MACE-MPA-0 (machine-learned potential) predicts that GaLuO3 in C2/m has a formation energy of -2.8 eV/atom.